Calculated properties

1. tetragonal Cu$_{2}$ZnI$_{4}$ (I-42m, tetragonal): DFT-PBEsol lowest optical phonon frequency at Γ (imaginary shown as negative) 51.13 cm-1
2. tetragonal BaFeRhP$_{2}$ (I-4m2, tetragonal): DFT-PBEsol lowest optical phonon frequency at Γ (imaginary shown as negative) 89.82 cm-1
3. WPd3Cu2 (P4/mmm): MACE-MPA-0 (machine-learned potential) lowest optical phonon frequency at Γ (imaginary shown as negative) 73.53 cm-1
4. AcGaF6 (R-3m): PET-MAD-S 1.6 (machine-learned potential) lowest optical phonon frequency at Γ (imaginary shown as negative) 36.19 cm-1
5. tetragonal TaCo$_{4}$Al$_{3}$ (I4/mmm, tetragonal): PET-OMat-S (machine-learned potential) lowest optical phonon frequency at Γ (imaginary shown as negative) 164.6 cm-1
6. tetragonal Y$_{4}$ScAg$_{5}$ (P4/mmm, tetragonal): PET-OMAD-S (machine-learned potential) lowest optical phonon frequency at Γ (imaginary shown as negative) 41.96 cm-1
7. Cu2ZnSnSeTe3 (Cm): PET-OMAD-S (machine-learned potential) lowest optical phonon frequency at Γ (imaginary shown as negative) 48.77 cm-1
8. Pd2CuIn (P3m1): DFT-PBEsol lowest optical phonon frequency at Γ (imaginary shown as negative) 69.77 cm-1
9. trigonal Ba$_{2}$Ag$_{6}$In (P-3m1, trigonal): MACE-MPA-0 (machine-learned potential) lowest optical phonon frequency at Γ (imaginary shown as negative) 50.73 cm-1
10. tetragonal NbRuCu (I4mm, tetragonal): DFT-PBEsol lowest optical phonon frequency at Γ (imaginary shown as negative) 170.1 cm-1
11. hexagonal CoNi$_{2}$InSb (P-6m2, hexagonal): DFT-PBEsol lowest optical phonon frequency at Γ (imaginary shown as negative) 85.23 cm-1
12. SrSn2Ge2 (P-3m1): DFT-PBEsol lowest optical phonon frequency at Γ (imaginary shown as negative) 72.22 cm-1